First-principles data

Calculations on ordered Si0.5Ge0.125Sn0.375 (space group No. 35) with DFT (LDA) yield an energy of formation of 0.12 eV/atom.
Calculations on LuMo2Si2 (space group No. 139) with PET-OMat-S (machine-learned potential) yield an energy of formation of -0.47 eV/atom.
With MACE-MPA-0 (machine-learned potential), we obtain for ordered Mg0.5Hg0.5SnAs0.5P1.5 (space group No. 1) an energy of formation of -0.14 eV/atom.
Calculations on Ti3Ta3Al2C4 (space group No. 164) with TM yield an energy of formation of -0.76 eV/atom.